Simulation summary

Formula; Space group; System; Theory; Free-carrier plasma energy [eV]
AuGa4; Ccce; -; r2SCAN, from the optical spectrum; 7.55
Li2PbBi; Fm-3m; -; r2SCAN, from the optical spectrum; 8.45
B2 PdMg; -; -; r2SCAN, from the optical spectrum; 7.85
ordered Zr0.5Ti1.5SnC; P3m1; -; r2SCAN, from the optical spectrum; 4.28
PdHf3N; Cmcm; -; r2SCAN+rVV10, from the optical spectrum; 3.35
ReAlO2F4; P4/mmm; -; r2SCAN+rVV10, from the optical spectrum; 4.62
PdMo4Nb3; Im-3m; wavelength: 633, thickness: 10; r2SCAN, from the optical spectrum; 5.81
AlCo2B2; Cmmm; wavelength: 450, thickness: 10; PBEsol, from the optical spectrum; 4.60